Computed values

Q: What does HSE06 give for N_O with added H near the a-HfO<sub>2</sub>/a-In<sub>3</sub>GaZn<sub>2</sub>O<sub>8</sub> interface (0.5 Å deep in a-In<sub>3</sub>GaZn<sub>2</sub>O<sub>8</sub>, measured from interface 1) (remark: one site in one model; a metastable level; the glass itself may hold the carrier; the passivant doesn't stay bonded at the defect; includes a wider rearrangement of the stack; this method missed its lab check)?
A: The transition level above valence band of amorphous In3GaZn2O8 (+6/+5) is 1.82 eV.

Q: What does r2SCAN give for N on O's site near the interface of amorphous Al2O3 on amorphous In3GaZn2O8 (0.2 Å into the amorphous Al2O3 from interface 1, at a site bonded to 3 Al) (remark: one site in one model; the same calculation in HSE06 missed its lab check)?
A: The transition level above valence band of amorphous In3GaZn2O8 (+1/-1) is 0.64 eV.